Q: What does r2SCAN+rVV10 give for single Ga atom on freestanding 1T-TiS2 monolayer with two S vacancies at nearest sites on opposite faces (where it lands, in a periodic sheet of 46 atoms)?
A: The E_vac − EF on the atom's side is 5.15 eV.

Task: estimate the r2SCAN+rVV10 result for the band of the symmetric Si-C stretch of CH3 bonded to Si (mixed with the motion of the slab's own bonds; one mode per cell) at the reacting site after the step O-H* + SiMe3(OEt) → O-SiMe3* + EtOH on a-SiO2 with 4.1 surface OH sites per nm² (1.5 nm² cell) (remark: such values missed their lab check in r2SCAN+rVV10; one small patch, and a learned potential made the glass; the product may have lower forms; less sure, as it couples to atoms that were held).
Answer: harmonic frequency 599 cm^-1 and harmonic wavenumber after deuteration (H → D) 547 cm^-1

Q: What does harmonic transition-state theory on optB88-vdW//rev-vdW-DF2 give for the decomposition of chemisorbed or physisorbed CH2NH to surface-bound CH2N and H on Al/Rh-terminated RhAl(110) (remark: the same calculation in rev-vdW-DF2 missed its lab check on barriers)?
A: The log10 kf(200 °C) in s⁻¹ is 5.5, the log10 kf(300 °C) in s⁻¹ is 6.9, the log10 kf(400 °C) in s⁻¹ is 7.9, the common logarithm of the rate constant of the back reaction in s⁻¹ per site, at 300 °C and unit coverages is 2.6 and the log10 of the reactive uptake coefficient per gas-surface collision at T = 300 °C is -0.2.

Q: What does r2SCAN + T-matrix and Boltzmann transport give for Ag substituting for Al in w-AlN (charge -2, no free-carrier scattering, 1e20 defects/cm³, averaged over directions) (remark: this method missed its lab check on dopants that give free carriers; the defect's scattering is probably a little low)?
A: The lattice thermal conductivity (LTC) at T = 200 K is 152 W/(m·K), the lattice thermal conductivity (LTC) at T = 400 K is 97.2 W/(m·K) and the lattice thermal conductivity (LTC) at T = 600 K is 72.6 W/(m·K).

Q: What does HSE give for tetragonal (P42/nmc) ZrO2 with Si on 6.25% of the cation sites and Sn on 6.25% of the cation sites (stress-free, one quasi-random Zr28Si2Sn2O64 cell) (remark: the same calculation in r2SCAN+rVV10 missed its lab check; the tetragonal cell is distorted, and is tetragonal only on average; the cell is held, and may deform if free)?
A: The average clamped static dielectric constant is 37.2, the lowest principal static κ at fixed strain is 18.4, the intermediate principal clamped static permittivity ε^S is 41.2 and the largest principal static dielectric constant at fixed strain is 52.0.

Task: estimate the r²SCAN result for an In atom (bonded to 6 O; 3.57 Å from the defect) at an O vacancy (charge +2; the missing O was bonded to 3 In and 1 Ga; nearest metals Ga at 2.1 Å, In at 2.5 Å, In at 2.5 Å, In at 2.7 Å and In at 3.3 Å) in amorphous In-Ga-Zn oxide (In:Ga:Zn = 3:1:1) (remark: such values missed their lab check, which had only other elements; a learned potential made the glass).
Answer: indium-115 quadrupolar coupling C_Q -207 MHz and EFG asymmetry parameter η 0.46

Q: What does PBE0-D3(BJ)/SMD//B3LYP-D4 give for the Si–H cleavage reaction of SiH3-H with OH⁻ in water (3 further explicit waters, etchant at 1 mol/L, associative path) (remark: this method missed its lab check)?
A: The Gibbs free energy of the reactant complex relative to the separated reactants at 25 °C is 27.3 kJ/mol, the free energy of the Si–O bond-forming transition state TS1 relative to the isolated reactants at 25 °C is 52.8 kJ/mol, the relative Gibbs energy of intermediate 1 (adduct, 25 °C, separated reactants = 0) is 38.0 kJ/mol, the Gibbs energy of the Si–H cleavage transition state (TS2) at 25 °C measured from the reactants at infinite separation is 63.9 kJ/mol, the Gibbs free energy change at 25 °C from the separated reactants to the second intermediate, with the bond broken and a new group bonded to the central atom is 42.2 kJ/mol and the G(TS3, H transfer) − G(isolated reactants) at 25 °C is 44.0 kJ/mol.

Q: What does DFT-LDA give for a bilayer van der Waals heterostructure of PtS2 on HfS2 with parallel AbC BcA stacking (sites lettered from the bottom, anions in capitals, strained to a common lattice) (remark: not checked against measurements)?
A: The E_VBM − E_vac (top side) is -6.319 eV and the E_CBM w.r.t. the vacuum above the top surface is -5.489 eV.

Task: estimate the r²SCAN result for an O atom (bonded to 1 In and 3 Zn; 3.15 Å from the defect) at an O vacancy holding one H (charge -1; as H on metal; the missing O was bonded to 4 Zn; nearest metals Zn at 1.8 Å, Zn at 1.9 Å, Zn at 2.4 Å, Zn at 2.6 Å and Zn at 3.2 Å) in amorphous indium zinc oxide with an atomic In:Zn ratio of 1:5 (remark: not checked against measurements; a learned potential made the glass; it may ionize in a larger cell; metals trap two of the electrons, and in HSE06 such forms are almost never as stable as charge +1; without the cell's charged background, about 0.2 eV higher per unit of positive charge; with the core hole its sign may differ).
Answer: O 1s binding energy shift in the initial-state approximation, relative to the O mean in the pristine film 0.18 eV and O 1s binding energy shift without final-state effects, relative to the same atom in the absence of the defect 0.20 eV

Task: estimate the r2SCAN+rVV10 result for the reaction Al-O + NH3 → Al-NH2 + H-O of one molecule with one Al-O bond in amorphous Al2O3 network (at one 1.75 Å bond picked for a low product, with the attacked Al bonded to 4 O, and the leaving O to 2 Al at an angle of 141° to the bond) (remark: a learned potential made the glass; other bonds change too; the molecule splits at another bond first; the attacked bond doesn't fully break).
Answer: ZPE-corrected minus uncorrected reaction energy (both measured from the free gas and the empty glass) 0.14 eV

Q: What does optB86b-vdW give for a bilayer of PtSSe (S-Pt-Se from the bottom) on H-MoTe2 in AbA AcB stacking (sites lettered from the bottom, anions in capitals, strained to a common lattice) (remark: not checked against measurements)?
A: The ΔV (top vacuum − bottom vacuum) is 496.4 mV.

Task: estimate the B2GP-PLYP-D3(BJ)//ωB97X-D3(BJ) result for the loss of O⁻ from ScOCl on gas-phase electron attachment to leave neutral ScCl (remark: not checked against measurements; a ground state's spin is unsure).
Answer: minimum energy thermochemically required for the reaction at 0 K 5.79 eV

Task: estimate the r²SCAN result for Si on the Al sublattice at the Σ5 (210)[001] symmetric tilt GB of Cu3Au-type Al3Sc (substituting for Al 2.2 Å from the boundary plane, one solute atom per 1.12 nm²) (remark: not checked against measurements).
Answer: bulk-to-segregation-site energy difference for the solute, substitutional in bulk Al3Sc as reference (negative = exothermic segregation) -0.52 eV

Q: What does r2SCAN+rVV10 give for O-adsorbed Al(110) (θ = 4.4 O/nm², initially adsorbate-free surface) (0.90 nm² cell) (remark: a rebuilt layer, which a real surface needn't reach; from a provisional projection)?
A: The ICOHP(O-Al), mean for added O bonded to 3 Al is -5.16 eV and the mean O-Al bond order (ICOBI) for added O bonded to 3 Al is 0.51.

Task: estimate the GGA-PBEsol result for wurtzite AlN alloyed with Ga and La at 4.17% and 4.17% of the cation sites, respectively (stress-free, one quasi-random Al44Ga2La2N48 cell).
Answer: static relative permittivity εr normal to c at constant strain 9.23 and low-frequency dielectric constant for E ∥ c, clamped cell 10.93

Task: estimate the LAK on r2SCAN geometries result for a Zn atom (bonded to 4 O at 1.96 to 2.05 Å) in a-InGaZnO (In:Ga:Zn = 5:1:3) (defect-free, quenched sample 4) (remark: such values missed their lab check; a learned potential made the glass).
Answer: nuclear quadrupole coupling constant C_Q of ⁶⁷Zn -7.5 MHz

Q: What does PBEsol ΔSCF on r2SCAN+rVV10 geometries give for a surface As atom (bonded to 3 Ga, and to Mo of the adsorbate; 0.3 Å below the adsorbate-free surface's top heavy atom) beside the adsorbed product of the step MoO2Cl2 → MoO2Cl* + Cl* on clean GaAs(110) (coverage 0.74 per nm²) (remark: its lab check passed, but had no case like this; the product may have lower forms)?
A: The binding energy offset of the arsenic 3d5/2 photoemission peak from the substrate's own peak is 0.45 eV.

Task: estimate the harmonic transition-state theory on RPBE//rev-vdW-DF2 result for CH3CNHC(ads) → CH3CNC(ads) + H(ads) on the Ru(0001) surface.
Answer: log10 kf(200 °C) in s⁻¹ 3.0, log10 kf(300 °C) in s⁻¹ 4.8, log10 kf(400 °C) in s⁻¹ 6.1 and common logarithm of the rate constant of the back reaction in s⁻¹ per site, at 300 °C and unit coverages 2.4

Q: What does r²SCAN give for polar orthorhombic (Pca21) Hf0.5Zr0.5O2 with Mg on 3.12% of the cation sites and compensating vacancies on 1.56% of the O sites ((111) film at +2% biaxial strain, one quasi-random Zr16Hf15MgO63 cell, uniform polarization reversal through the tetragonal structure) (remark: not checked against measurements)?
A: The ferroelectric switching barrier is 33.7 meV per formula unit, the relative energy of the reversed state (initial state = 0, dopants not redistributed) is 5.5 meV per formula unit and the half of the polarisation reversal 2P_s along the c-axis is 41.7 μC/cm².

Task: estimate the rev-vdW-DF2 result for the band of the rock of CH3 bonded to Si (the highest in wavenumber of 3 such; 3 modes per cell) at the reacting site after the step O-H* + SiMe3(NMe2) → O-SiMe3* + HNMe2 on Si(100)-2×1 saturated with one OH and one H per dimer (OH groups aligned on one side of the row) (1.2 nm² cell) (remark: the product may have lower forms).
Answer: intensity-weighted ⟨ν̃_harm⟩ 842 cm^-1

Q: What does GGA-PBEsol give for ZrO2 in the tetragonal P42/nmc phase with 6.25% yttrium and 6.25% niobium substitution on the cation sublattice (clamped to the polar phase's (001) plane at -2% biaxial strain, in its own lowest orientation, one quasi-random Zr28Y2Nb2O64 cell) (remark: not checked against measurements)?
A: The shortest axis of the pseudocubic unit cell is 4.957 Å, the intermediate pseudocubic lattice constant is 5.156 Å and the longest pseudocubic lattice constant is 5.185 Å.

Q: What does RPBE//rev-vdW-DF2 give for N(CH3)2/Mo(321) (1.11 nm² cell) (remark: a forced packing, past saturation)?
A: The mean energy of formation per adspecies at a surface density of 7.2 nm⁻², relative to CH4(g), NH3(g) and H2(g) is 3.19 eV and the mean energy of formation per adspecies at a surface density of 8.1 nm⁻², relative to CH4(g), NH3(g) and H2(g) is 3.82 eV.

Q: What does B2GP-PLYP-D3(BJ)//ωB97X-D3(BJ) give for gaseous As4 (name: tetraarsenic) (remark: not checked against measurements; spin-contaminated)?
A: The anion VDE is 1.47 eV.

Q: What does harmonic transition-state theory on RPBE//rev-vdW-DF2 give for the reaction C2H5* → C2H4* + H* on N/Ti-terminated TiN(100)?
A: The log10 kf(200 °C) in s⁻¹ is 0.4, the log10 kf(300 °C) in s⁻¹ is 2.7, the log10 kf(400 °C) in s⁻¹ is 4.3 and the common logarithm of the rate constant of the back reaction in s⁻¹ per site, at 300 °C and unit coverages is 9.7.

Task: estimate the harmonic transition-state theory on rev-vdW-DF2 result for the reaction SiFI* → SiI* + F* on Ru/Si-terminated CsCl-type RuSi(110) (remark: this method missed its lab check on barriers).
Answer: log10 kf(200 °C) in s⁻¹ 4.9, log10 kf(300 °C) in s⁻¹ 6.2, log10 kf(400 °C) in s⁻¹ 7.1 and common logarithm of the rate constant of the back reaction in s⁻¹ per site, at 300 °C and unit coverages 11.8

Q: What does RPBE//rev-vdW-DF2 give for CCHCHCC/β-Mo2N(001) (mixed Mo/N termination) (remark: the same calculation in rev-vdW-DF2 missed its lab check)?
A: The E_f (vs. CH4(g), H2(g)) is 6.95 eV.

Task: estimate the ωB97M-V//ωB97X-D3(BJ) result for the gas-phase dissociative electron attachment e⁻ + InH2Ph → InHPh⁻ + H (remark: not checked against measurements).
Answer: minimum energy thermochemically required for the reaction at 0 K 1.49 eV

Task: estimate the HSE06 on r2SCAN geometries result for a Zn atom (bonded to 4 O; 3.88 Å from the defect) at interstitial H (charge -1; as a hydroxyl; nearest metals Zn at 2.4 Å, Zn at 2.5 Å, Zn at 2.5 Å, Ga at 2.7 Å and In at 2.8 Å) in amorphous In-Ga-Zn oxide (In:Ga:Zn = 5:1:6) (remark: such values missed their lab check; a learned potential made the glass; it may ionize in a larger cell; metals trap two of the electrons, and in HSE06 such forms are almost never as stable as charge +1; includes a lasting rearrangement of the glass).
Answer: nuclear quadrupole coupling constant C_Q of ⁶⁷Zn -28.3 MHz

Task: estimate the HSE06 on r2SCAN+rVV10 geometries result for polar orthorhombic (Pca21) Hf0.5Zr0.5O2 with Cd on 3.12% of the cation sites and compensating vacancies on 1.56% of the O sites (stress-free, one quasi-random Zr16Hf15CdO63 cell, uniform polarization reversal with oxygen crossing the cation planes, through Pbcm).
Answer: calculated electronic band gap (at the transition state) 4.30 eV

Q: What does ωB97M-V/C-PCM//B3LYP-D4 give for aqueous-phase scission of the yttrium–oxygen bond in Y(OH)F(H2O)-OY(OH)2(H2O) (a molecular model for Y2O3) by the F⁻ ion (3 further explicit waters, etchant at 1 mol/L, a path on which the metal first binds the new group) (remark: this method missed its lab check; the metal has fewer neighbors than in many solids, so may react far more easily than its film; the metal may hold too few waters; ωB97M-V's barriers on metals are below measured ones; forms with a further bridge, which can be much lower, were left out)?
A: The ΔG‡(25 °C, largest rise from reactants or any earlier minimum) is 64.0 kJ/mol and the base-10 logarithm of the per-bond Eyring rate in s⁻¹ at 25 °C and an etchant concentration of 1 mol L⁻¹ is 1.6.

Q: What does rev-vdW-DF2 give for Nb(CH3)2 adsorbate on NbSi2(10-12), Si-terminated (remark: a bond is so stretched that an adsorbate may be little more than its pieces)?
A: The adsorbate net charge from Bader charge analysis is -0.23 e, the change in work function due to adsorption of one adsorbate per 1.53 nm² is -0.63 eV and the highest harmonic wavenumber of the adsorbate is 3030 cm^-1.

Q: What does r2SCAN+rVV10//rev-vdW-DF2 give for CH3C(CH3)NCCH3 adsorbate on CoSi2(111), Si-terminated (remark: the same calculation in rev-vdW-DF2 missed its lab check)?
A: The formation energy taking CH4(g), NH3(g) and H2(g) as reference states is 4.67 eV.